Q: What does PBEsol+DMFT give for Ge substituting for Ga in Cu2MnGaSe4 in I-42m (1 in 4)?
A: The largest long-lived d-shell local moment in the paramagnetic state is 4.291 μB and the largest instantaneous d-shell moment m_inst is 4.358 μB.

Q: What does PET-MAD-S 1.6+D3(BJ) (machine-learned potential) give for a neutral Sb antisite on the In site (Sb_{In}) in ordered In0.25Ga0.75Sb in Pm (32-atom cell, from the pure elements)?
A: The E_f is 1.50 eV.

Q: What does r2SCAN meta-GGA give for a Cd-for-Mn substitution (Cd_{Mn}) (next to 4 Br and 2 S) in Bi1 Br1 Mn1 S2 in C2/m (1 in 6) (remark: not the ground state)?
A: The a-axis length is 12.74 Å, the unit-cell edge length b is 3.952 Å, the c lattice constant is 9.576 Å, the average nearest-neighbor distance at the 6-coordinate dopant site is 2.736 Å and the relative change in volume per atom is 1.012 %.

Task: estimate the rev-vdW-DF2 result for a neutral Co vacancy defect (Vac_{Co}) in a sheet of Co1 Pt1 Se4 (36-atom cell).
Answer: work function φ 5.50 eV

Task: estimate the r2SCAN meta-GGA result for a Pt-for-Hf substitution (Pt_{Hf}) in Hf2 Si1 in I4/mcm (1 in 16).
Answer: a-axis length 6.487 Å, c lattice constant 5.192 Å, average nearest-neighbor distance at the 15-coordinate dopant site 3.142 Å and relative change in volume per atom -1.744 %

Q: What does HSE06 hybrid DFT give for a neutral Pd vacancy defect (Vac_{Pd}) (site 2 of 4) in Cu1 Pd8 Y3 in Cm (36-atom cell)?
A: The DOS near EF (about ±0.4 eV) is 0.326 states/eV per atom.

Q: What does r2SCAN meta-GGA give for the (010) surface of Lu2 S2 Te1 in Immm (13.1 Å film)?
A: The ionization potential (IP) is 5.65 eV.

Q: What does DFT (PBEsol) give for a neutral Te vacancy in SnTe2 in P-3m1 (27-atom cell, Te-rich) (remark: doubtful)?
A: The E_f is 0.37 eV.

Task: estimate the MACE-MPA-0 (machine-learned potential) result for Cu3 O2 S3 Sr2 in Imm2.
Answer: formation enthalpy -1.04 eV per atom

Q: What does r²SCAN+rVV10 give for O2 Ru1 in Pa-3?
A: The DOS near EF (about ±0.4 eV) is 0.511 states/eV per atom.

Q: What does DFT (PBEsol) give for a neutral Ir vacancy defect (Vac_{Ir}) in Al3 Hf2 Ir1 in R-3m (24-atom cell)?
A: The DOS near EF (about ±0.4 eV) is 0.721 states/eV per atom.

Task: estimate the r²SCAN+SOC result for the (100) surface of Ba1 P1 Zn1 in C2/m (11.4 Å film).
Answer: electron affinity χ 2.85 eV

Measurements on bulk GaP0.2As0.8 (alloy, F-43m) find a band gap of 1.65 eV (300 K, direct, electroreflectance).
Q: What does HSE06 hybrid DFT give for the (100) surface of Ga5PAs4 in I-4m2 (6.0 Å film)?
A: The calculated E_gap is 0.84 eV.

Q: What does HISS give for La2GeI2 in R-3m?
A: The calculated smallest direct gap is 0.932 eV and the harmonic average of the effective mass of holes over crystal directions is 0.719 mₑ.

Task: estimate the HSE06 hybrid DFT result for Ag1 Au2 Cd3 Y3 in P-62m.
Answer: formation enthalpy -0.63 eV per atom

Task: estimate the HSE12s result for a 2D sheet of Bi1 Sb1 Se1 Te2 (remark: doubtful).
Answer: ionization potential (IP) 5.52 eV

Q: What does vdW-DF2 give for the (001) surface of Ge1 Sc3 Te2 in Fddd (18.0 Å film)?
A: The DOS near EF (about ±0.2 eV) is 0.531 states/eV per atom.

Q: What does BLYP give for a neutral Pd vacancy defect (Vac_{Pd}) (next to 8 Pd, 2 W and 2 Zn) in Pd6 W1 Zn1 in P4/mmm (32-atom cell, from the pure elements) (remark: doubtful: it includes the strain energy of another functional's geometry)?
A: The E_f is 0.88 eV.

Task: estimate the DFT (PBEsol) result for a (0001)-oriented film of Ni1 Pd3 (about 9 Å thick, with Co for the outermost Pd).
Answer: total magnetic moment per atom 0.99 μB/atom

Task: estimate the r2SCAN meta-GGA result for the (100) surface of NbSiSb in P4/nmm (3.6 Å film).
Answer: work function φ 4.39 eV

Q: What does r2SCAN meta-GGA give for the (11-20) surface of C4 Nb1 Ta2 W1 in R3m (6.2 Å film)?
A: The work function φ is 4.21 eV.

Q: What does HSE06 hybrid DFT give for the (11-20) surface of Ga4 Pd1 Rh2 Y1 in R-3m (10.5 Å film)?
A: The work function φ is 4.40 eV.

Q: What does HSE06 hybrid DFT give for a Ga-for-Si substitution (Ga_{Si}) in O7 P2 Si1 in P2_1/c (1 in 4) (remark: doubtful: it includes the strain energy of another functional's geometry)?
A: The substitutional energy is 5.11 eV.

Task: estimate the r2SCAN meta-GGA result for the (11-20) surface of Al3 Ni1 Pt1 in P3m1 (8.2 Å film).
Answer: average distance from each atom to its closest neighbor 2.449 Å, separation of the film's two opposite outermost atomic planes 6.233 Å and shortest interatomic distance d_min 2.386 Å

Task: estimate the DFT (PBEsol) result for the (100) surface of Co2Ge3O8 in C2/m (9.5 Å film).
Answer: calculated E_gap 0.00 eV

Task: estimate the HSE06 hybrid DFT result for Bi1 Mn1 S2 in C2/m.
Answer: DOS near EF (about ±0.4 eV) 0.384 states/eV per atom, electron spin polarization in an energy window around EF 67.37 % and maximum local spin moment 4.167 μB

Task: estimate the r2SCAN meta-GGA result for the (11-20) surface of Hf4C3 in R-3m (8.2 Å film).
Answer: average distance from each atom to its closest neighbor 2.186 Å, separation of the film's two opposite outermost atomic planes 6.422 Å and shortest interatomic distance d_min 2.096 Å

Task: estimate the DFT (PBEsol) result for Ru3 Ti2 Zr1 in P4/mmm.
Answer: atomic volume 15.0 Å3/atom

Q: What does M08-HX give for Ag1 As2 Na5 S8 in Pm (remark: doubtful)?
A: The imaginary refractive index (589 nm) is 0.000.

Q: What does HSE06 hybrid DFT give for the (11-20) surface of KCaSbI6 in P312 (15.7 Å film)?
A: The surface energy γ is 0.13 J/m².

Task: estimate the MACE-MPA-0 (machine-learned potential) result for Au2CuAg5 in I4/mmm.
Answer: compression modulus 97 GPa

Task: estimate the HSE12s result for a neutral Ir vacancy defect (Vac_{Ir}) in Ir1 Rh1 in Pmmn (32-atom cell).
Answer: DOS near EF (about ±0.4 eV) 0.818 states/eV per atom